{"formula": "Zn–Ga–Sn–O glass (37.6 at.% Zn, 6.6 at.% Ga, 2.8 at.% Sn and 53.1 at.% O)", "xc": "r²SCAN", "remark": "a learned potential made the glass", "static k value": 12.4}
{"formula": "amorphous Ge16S61Se23", "xc": "r²SCAN+rVV10", "remark": "a learned potential made the glass", "mass density [g/cm^3]": 2.873, "Young's modulus [GPa]": 11.0, "average coordination number Z": 2.32, "mean bond length [Å]": 2.218, "ΔEf [eV per atom]": -0.0772}
{"formula": "Zr–Al–O–N glass (28.3 at.% Zr, 8.5 at.% Al, 51.2 at.% O and 12 at.% N)", "xc": "r²SCAN with HSE06's shift", "remark": "a learned potential made the glass", "calculated Eg (Tauc) [eV]": 3.91, "n at 633 nm": 2.266}
{"formula": "amorphous Ge47Ag5Te48", "xc": "r²SCAN with HSE06's shift", "remark": "a learned potential made the glass", "n at 1550 nm": 4.598}
{"formula": "GeAsSeS glass (atomic ratio Ge:As:Se:S = 41:26:20:13)", "xc": "r²SCAN+rVV10", "remark": "a learned potential made the glass", "mass density [g/cm^3]": 4.577, "Young's modulus [GPa]": 37.0, "average coordination number Z": 3.09, "mean bond length [Å]": 2.442, "ΔEf [eV per atom]": -0.0469}
{"formula": "amorphous Al40Ga30Zn20Mg10 oxide", "xc": "r²SCAN", "remark": "a learned potential made the glass", "static k value": 9.20}
{"formula": "amorphous Hf62La30Ti8 oxide", "xc": "r²SCAN with HSE06's shift", "remark": "a learned potential made the glass", "calculated Eg (Tauc) [eV]": 4.80, "n at 633 nm": 2.089}
{"formula": "Hf–Y–O glass (27.6 at.% Hf, 6.9 at.% Y and 65.5 at.% O)", "xc": "r²SCAN", "remark": "a learned potential made the glass", "static k value": 18.5}
{"formula": "Sn–In–Zn–O glass (19.6 at.% Sn, 13.3 at.% In, 4.1 at.% Zn and 63.1 at.% O)", "xc": "r²SCAN+rVV10", "remark": "a learned potential made the glass", "mass density [g/cm^3]": 6.609, "Young's modulus [GPa]": 116, "average coordination number of the cations": 5.66, "mean bond length [Å]": 2.096, "ΔEf [eV per atom]": -1.75}
{"formula": "SnSe9 glass", "xc": "r²SCAN+rVV10", "remark": "a learned potential made the glass", "mass density [g/cm^3]": 4.415, "Young's modulus [GPa]": 13.6, "average coordination number Z": 2.21, "mean bond length [Å]": 2.439, "ΔEf [eV per atom]": -0.0127}
{"formula": "Si–Zn–Ge–O glass (22 at.% Si, 11.9 at.% Zn, 3.4 at.% Ge and 62.7 at.% O)", "xc": "r²SCAN+rVV10", "remark": "a learned potential made the glass", "mass density [g/cm^3]": 3.063, "Young's modulus [GPa]": 53.5, "average coordination number of the cations": 3.95, "mean bond length [Å]": 1.744, "ΔEf [eV per atom]": -2.47}
{"formula": "amorphous Hf79Si21 oxide", "xc": "r²SCAN+rVV10", "remark": "a learned potential made the glass", "mass density [g/cm^3]": 7.963, "Young's modulus [GPa]": 132, "average coordination number of the cations": 5.85, "mean bond length [Å]": 2.033, "ΔEf [eV per atom]": -3.56}
{"formula": "Hf–Nb–Al–O glass (24 at.% Hf, 5.9 at.% Nb, 3 at.% Al and 67.2 at.% O)", "xc": "r²SCAN", "remark": "a learned potential made the glass", "static k value": 19.4}
{"formula": "amorphous Si83La10Al7 oxynitride with 62% N", "xc": "r²SCAN", "remark": "a learned potential made the glass", "static k value": 9.75}
{"formula": "Zr–Y–Hf–O–N glass (24 at.% Zr, 7.5 at.% Y, 6 at.% Hf, 45 at.% O and 17.5 at.% N)", "xc": "r²SCAN with HSE06's shift", "remark": "a learned potential made the glass", "calculated Eg (Tauc) [eV]": 3.48, "n at 633 nm": 2.355}
{"formula": "amorphous B49Mg27Si24 oxynitride with 20% N", "xc": "r²SCAN", "remark": "a learned potential made the glass", "static k value": 5.81}
{"formula": "amorphous Ge48As5S25Se22", "xc": "r²SCAN", "remark": "a learned potential made the glass", "static k value": 18.2}
{"formula": "GaAsSe glass (atomic ratio Ga:As:Se = 14:48:38)", "xc": "r²SCAN with HSE06's shift", "remark": "a learned potential made the glass", "n at 1550 nm": 3.209}
{"formula": "La–Zr–Hf–O glass (24.3 at.% La, 10.1 at.% Zr, 3 at.% Hf and 62.6 at.% O)", "xc": "r²SCAN+rVV10", "remark": "a learned potential made the glass", "mass density [g/cm^3]": 6.233, "Young's modulus [GPa]": 89.5, "average coordination number of the cations": 6.43, "mean bond length [Å]": 2.358, "ΔEf [eV per atom]": -3.71}
{"formula": "amorphous Fe57Si17B14Ni12", "xc": "r²SCAN", "remark": "a learned potential made the glass", "mass density [g/cm^3]": 6.951, "average coordination number Z": 11.9, "mean bond length [Å]": 2.476, "ΔEf [eV per atom]": -0.0810}
{"formula": "Hf–Al–O–N glass (23.4 at.% Hf, 14.3 at.% Al, 50.5 at.% O and 11.8 at.% N)", "xc": "r²SCAN", "remark": "a learned potential made the glass", "static k value": 16.6}
{"formula": "Sn–Ga–W–Zn–O glass (21.1 at.% Sn, 4.7 at.% Ga, 4.7 at.% W, 3 at.% Zn and 66.4 at.% O)", "xc": "r²SCAN", "remark": "a learned potential made the glass", "static k value": 12.9}
{"formula": "Sn–Al–O glass (21.4 at.% Sn, 14.3 at.% Al and 64.3 at.% O)", "xc": "r²SCAN", "remark": "a learned potential made the glass", "static k value": 12.2}
{"formula": "Hf–Si–Al–O glass (15 at.% Hf, 10.5 at.% Si, 9.4 at.% Al and 65.1 at.% O)", "xc": "r²SCAN with HSE06's shift", "remark": "a learned potential made the glass", "calculated Eg (Tauc) [eV]": 5.85, "n at 633 nm": 1.797}
{"formula": "Al–P–B–Si–O glass (22.5 at.% Al, 6.3 at.% P, 5.2 at.% B, 3 at.% Si and 63.1 at.% O)", "xc": "r²SCAN", "remark": "a learned potential made the glass", "static k value": 6.51}
{"formula": "amorphous Si94Y6 oxynitride with 94% N", "xc": "r²SCAN+rVV10", "remark": "a learned potential made the glass", "mass density [g/cm^3]": 3.197, "Young's modulus [GPa]": 240, "average coordination number of the cations": 4.16, "mean bond length [Å]": 1.801, "ΔEf [eV per atom]": -1.24}
{"formula": "amorphous In30Zn29Sn27Ge14 oxide", "xc": "r²SCAN", "remark": "a learned potential made the glass", "static k value": 13.5}
{"formula": "SiCN:H glass (53 at.% Si, 9 at.% C, 20 at.% N and 18 at.% H, mass density 2.416 g cm⁻³)", "xc": "r²SCAN+rVV10", "remark": "a learned potential made the glass", "Young's modulus [GPa]": 135, "average coordination number Z": 3.71, "mean bond length [Å]": 2.027, "ΔEf [eV per atom]": -0.220, "calculated pressure [GPa]": 0.26}
{"formula": "amorphous Zr88Hf5Te7 oxide", "xc": "r²SCAN", "remark": "a learned potential made the glass", "static k value": 24.2}
{"formula": "Al–Si–Mg–O glass (21.3 at.% Al, 12 at.% Si, 5.4 at.% Mg and 61.3 at.% O)", "xc": "r²SCAN+rVV10", "remark": "a learned potential made the glass", "mass density [g/cm^3]": 2.788, "Young's modulus [GPa]": 107, "average coordination number of the cations": 4.34, "mean bond length [Å]": 1.787, "ΔEf [eV per atom]": -3.09}
{"formula": "SiTeSe glass (atomic ratio Si:Te:Se = 38:57:5)", "xc": "r²SCAN with HSE06's shift", "remark": "a learned potential made the glass; this method failed a lab check: Tauc gap, between like materials", "calculated Eg (Tauc) [eV]": 1.17}
{"formula": "InGeSe glass (atomic ratio In:Ge:Se = 20:13:67)", "xc": "r²SCAN with HSE06's shift", "remark": "a learned potential made the glass", "n at 1550 nm": 2.670}